Computed values

crystal & symmetry & case & theory & remark & result \\
\hline
alpha-quartz SiO2 & P3221 & Re on Si's site, net spin 1 μB at charge +2 and 2 μB at charge +1 & DD-r2SCAN & such barriers missed their lab check, and real ones can be far lower & Marcus barrier for valence-band hole capture by the +1 charge state 0.32 eV \\
α-Al2O3 & R-3c & vacancy of Al, net spin 2 μB at charge +1 and 3 μB at charge 0, in a metastable form at charge +1 & DD-r2SCAN & may be a broken-symmetry spin state; the spin is unsure; the carrier changes its orbital on the way; such barriers missed their lab check, and real ones can be far lower & Marcus barrier for valence-band hole capture by the 0 charge state 0.04 eV \\
GaN & - & interstitial oxygen atom (O$_\text{i}$), net magnetization 1 μB (q = +1), 0 μB (q = 0) & DD-r2SCAN & the same atoms are lower as another defect; such barriers missed their lab check, and real ones can be far lower & Marcus barrier for valence-band hole capture by the 0 charge state 0.02 eV \\
hexagonal La2O3 & P-3m1 & Zn on La's site, net spin 1 μB at charge 0 and 0 μB at charge -1 & DD-r2SCAN & the same atoms are lower as another defect; the host also self-traps holes; such barriers missed their lab check, and real ones can be far lower & Marcus barrier for valence-band hole capture by the -1 charge state 0.01 eV \\
diamond cubic Si & Fd-3m & S on Si's site next to interstitial Cl, net spin 0 μB at charge +1 and 1 μB at charge 0 & DD-r2SCAN & it has rearranged away from the named sites; one vibration describes it poorly; other motions may carry the capture; from an extrapolated curve; such barriers missed their lab check, and real ones can be far lower & Marcus barrier for valence-band hole capture by the 0 charge state 0.19 eV \\
C & Fd-3m & Hf on C's site, net spin 1 μB at charge +1 and 0 μB at charge 0 & HISS & such barriers missed their lab check, and real ones can be far lower & Marcus barrier for valence-band hole capture by the 0 charge state 0.15 eV \\
monoclinic HfO2 & P21/c & P on O's site, on the O site with 3 Hf neighbours at a mean 2.08 Å, net spin 0 μB at charge +1 and 1 μB at charge 0 & HSE06 hybrid DFT & it has rearranged away from the named sites; a lower electronic state was found; one charge is never the lowest (negative U); the carrier changes its orbital on the way; such barriers missed their lab check, and real ones can be far lower & activation barrier for capture of an electron at charge +1, Marcus model 0.00 eV \\
4H-SiC & - & manganese-on-silicon substitution (Mn$_\text{Si}$), at the k site of Si, total magnetic moment 3 μ_B for q = 0 and 4 μ_B for q = -1 & DD-r2SCAN & such barriers missed their lab check, and real ones can be far lower & activation barrier for capture of an electron at charge 0, Marcus model 1.54 eV; Marcus barrier for valence-band hole capture by the -1 charge state 1.21 eV \\